Compound  Symmetry  Case  Functional  Remark  Result  measured
ordered HfS₀.₅Se₁.₅  P3m1  uniaxial strain ε = +2.4% along [112̄0]  GLLB-SC  -  m_h* (harmonic average over directions) 0.301 m₀  -
beta-trisilicon tetranitride  -  +2.25% (0001) biaxial strain, out-of-plane dimension fixed  GFN1-xTB (tight binding)  -  m_h* (harmonic average over directions) 1.820 m₀; energy relative to the unstrained structure 16.31 meV per atom; average of the two in-plane principal stresses (tension taken as positive) 9.800 GPa  -
AuSbP₂O₇  C2  -  DFT (PBEsol)  doubtful  m_h* (harmonic average over directions) 1.855 m₀  -
KLiTe  P4/nmm  ε_biax = +3% in the (001) plane  rev-vdW-DF2  doubtful  m_h* (harmonic average over directions) 0.532 m₀  -
BaSrTi2O6  P4mm  +1.5% biaxial strain in the (001) plane  AM05  doubtful  m_h* (harmonic average over directions) 1.753 m₀  -
H₁₂CuGeN₂O₆  P1̄  -  rev-vdW-DF2  -  m_h* (harmonic average over directions) 2.462 m₀; largest local magnetic moment (spin contribution) 0.576 μB  -
Cu₈O₂SeS  F4̄3m  ε_biax = -3% in the (001) plane  DFT (PBEsol)  -  m_h* (harmonic average over directions) 0.371 m₀; energy relative to the unstrained structure 1.790 meV per atom; average of the two in-plane principal stresses (tension taken as positive) -0.497 GPa  -
ZnGeO₂  P4mm  -  DFT-LDA  doubtful  m_h* (harmonic average over directions) 0.872 m₀  -
ordered W₀.₂₅Mo₀.₇₅S₂  P6̄m2  -  DFT-LDA  -  m_h* (harmonic average over directions) 0.779 m₀  -
Mg₂GeO₂Se₂  Cm  uniaxially strained by -4.5% along [010], zero transverse strain  vdW-DF-C09  -  m_h* (harmonic average over directions) 1.289 m₀  -
InGa2AlS6  R3  -  DFT (r2SCAN)  -  m_h* (harmonic average over directions) 0.628 m₀  -
Ga5AlN6  P3m1  -  DFT (PBEsol)  -  m_h* (harmonic average over directions) 0.538 m₀  -
hexagonal GST225  -  uniaxial strain ε = -1% along [112̄0]  optB88-vdW  -  m_h* (harmonic average over directions) 0.086 m₀; energy relative to the unstrained structure 0.605 meV per atom; axial stress under uniaxial loading (tensile positive) -0.587 GPa  -
germanium(II) selenide  -  2D sheet  DFT (PBEsol)  -  m_h* (harmonic average over directions) 0.111 m₀; average in-plane Young's modulus of the sheet 47.38 N/m  -
HgZn₇SeTe₇  Pm  uniaxial strain ε = -1% along [001]  DFT (PBE)  -  m_h* (harmonic average over directions) 0.186 m₀; energy relative to the unstrained structure 0.766 meV per atom; axial stress under uniaxial loading (tensile positive) -0.758 GPa  -
YNbO4  P-4m2  -  DFT (PBE)  -  m_h* (harmonic average over directions) 1.362 m₀  -
Pb₂CaI₆  P3m1  ε_biax = +0.75% in the (0001) plane  PBE+D3(BJ)  -  m_h* (harmonic average over directions) 0.869 m₀; energy relative to the unstrained structure 0.378 meV per atom; average of the two in-plane principal stresses (tension taken as positive) 0.206 GPa  -
wurtzite cadmium(II) selenide  -  -  DFT (PBE)  -  m_h* (harmonic average over directions) 0.199 m₀  hole mass 0.6 m_e
SnGe₃Si₂N₈  Pm  sheared by +4.5% between the [001] and [010] axes  DFT (r2SCAN)  doubtful  m_h* (harmonic average over directions) 1.440 m₀  -
SnMgSSe  Pmm2  on the lattice of PbMgSSe  TASK  doubtful  m_h* (harmonic average over directions) 0.647 m₀  -
CdZnSSe  P3m1  -  GLLB-SC  -  m_h* (harmonic average over directions) 0.408 m₀  -
SnSi₅Ge₆  Cm  -  GFN1-xTB (tight binding)  -  m_h* (harmonic average over directions) 0.163 m₀  -
Mg3SeTe2  P3m1  -  DFT (PBEsol)  -  m_h* (harmonic average over directions) 0.554 m₀  -
anatase-type ZrO2  I41/amd  -  DFT (PBEsol)  doubtful  m_h* (harmonic average over directions) 1.184 m₀  -